Calculations on 4H-SiC (P63mc) with Ti on 6.25% of the C sites (3.0×10²¹ cm⁻³) (periodic array of neutral dopants, site beside 4 Si (quasi-cubic), at the undoped r2SCAN lattice, site symmetry m, no spin-orbit coupling) with HSE06 on r²SCAN geometries (remark: not checked against measurements; the structure may be peculiar to so small a cell) yield a shift of the valence band edge on doping (aligned at the host's cores) of -0.278 eV, a spectral weight kept by the valence band edge of 72 % and a share of the valence band edge on Ti of 2.6 %.
Calculations on GaAs (space group F-43m) doped with 3.4×10²⁰ cm⁻³ Hg occupying 1.56% of the Ga sublattice (periodic dopants in the neutral charge state, lattice vectors of the r2SCAN-relaxed undoped host, spin-orbit effects omitted) with TASK on r²SCAN geometries (remark: not checked against measurements) yield a shift of the valence band edge on doping (aligned at the host's cores) of 0.117 eV, a spectral weight kept by the valence band edge of 84 %, a share of the valence band edge on Hg of 4.5 %, a shift of the conduction band edge on doping (aligned at the host's cores) of 0.019 eV, a spectral weight kept by the conduction band edge of 98 % and a share of the conduction band edge on Hg of 0.2 %.
Calculations on rutile GeO2 (P42/mnm) with W on 2.08% of the Ge sites (7.5×10²⁰ cm⁻³) (periodic array of neutral dopants, at the undoped r2SCAN lattice, site symmetry mmm, no spin-orbit coupling) with r2SCAN meta-GGA (remark: not checked against measurements; another form is close in energy, and other methods may prefer it; dopant states pin the Fermi level, so the carrier count is an estimate) yield a shift of the valence band edge on doping (aligned at the host's cores) of -0.015 eV, a spectral weight kept by the valence band edge of 99 %, a share of the valence band edge on W of 0.0 %, a spin splitting of the valence band edge (minority minus majority) of 0.005 eV, a shift of the conduction band edge on doping (aligned at the host's cores) of 0.086 eV and a spectral weight kept by the conduction band edge of 97 %.
Calculations on GaAs (F-43m) with F on 3.12% of the As sites (6.9×10²⁰ cm⁻³) (periodic array of neutral dopants, at the undoped r2SCAN lattice, site symmetry mm2, no spin-orbit coupling) with TASK on r²SCAN geometries (remark: not checked against measurements) yield a shift of the valence band edge on doping (aligned at the host's cores) of -0.081 eV, a spectral weight kept by the valence band edge of 87 %, a share of the valence band edge on F of 0.3 %, a shift of the conduction band edge on doping (aligned at the host's cores) of 0.081 eV, a spectral weight kept by the conduction band edge of 81 % and a share of the conduction band edge on F of 0.1 %.
Calculations on Te-doped GaSb (F-43m, 6.25% of Sb sites substituted, 1.1×10²¹ cm⁻³) (ordered neutral dopants, r2SCAN+rVV10 lattice parameters of the pristine host, spin-orbit coupling neglected) with TASK on r²SCAN geometries (remark: not checked against measurements) yield a shift of the valence band edge on doping (aligned at the host's cores) of -0.136 eV, a spectral weight kept by the valence band edge of 98 %, a share of the valence band edge on Te of 3.4 %, a shift of the conduction band edge on doping (aligned at the host's cores) of -0.163 eV, a spectral weight kept by the conduction band edge of 98 % and a share of the conduction band edge on Te of 3.0 %.
With r2SCAN meta-GGA, we obtain for Ga-site-doped InGaZnO4 (R3m, Ce/(Ce + Ga) = 6.25 at.%, N_Ce = 7.7×10²⁰ cm⁻³) (layered Ga/Zn ordering, periodically repeated neutral impurities, r2SCAN lattice of the pure host crystal, spin-orbit coupling not included) (remark: not checked against measurements; its carriers are neither clearly free nor bound) a shift of the valence band edge on doping (aligned at the host's cores) of 0.002 eV, a spectral weight kept by the valence band edge of 96 %, a share of the valence band edge on Ce of 0.1 %, a spin splitting of the valence band edge (minority minus majority) of 0.001 eV, a shift of the conduction band edge on doping (aligned at the host's cores) of 0.068 eV and a spectral weight kept by the conduction band edge of 86 %.
Calculations on InSb (F-43m) with Sn on 6.25% of the In sites (9.0×10²⁰ cm⁻³) (periodic array of neutral dopants, at the undoped r2SCAN+rVV10 lattice, no spin-orbit coupling) with r2SCAN meta-GGA (remark: not checked against measurements) yield a shift of the valence band edge on doping (aligned at the host's cores) of -0.066 eV, a spectral weight kept by the valence band edge of 99 %, a share of the valence band edge on Sn of 1.0 %, a shift of the conduction band edge on doping (aligned at the host's cores) of -0.170 eV, a spectral weight kept by the conduction band edge of 95 % and a share of the conduction band edge on Sn of 4.2 %.
With r2SCAN meta-GGA, we obtain for molybdenum-doped GeO2 in the rutile (P42/mnm) structure (Mo on 4.17% of Ge sites, 1.5×10²¹ Mo atoms per cm³) (periodic dopants in the neutral charge state, lattice vectors of the r2SCAN-relaxed undoped host, spin-orbit effects omitted) (remark: not checked against measurements) a shift of the valence band edge on doping (aligned at the host's cores) of -0.021 eV, a spectral weight kept by the valence band edge of 99 %, a share of the valence band edge on Mo of 0.1 %, a spin splitting of the valence band edge (minority minus majority) of 0.010 eV, a shift of the conduction band edge on doping (aligned at the host's cores) of 0.194 eV and a spectral weight kept by the conduction band edge of 94 %.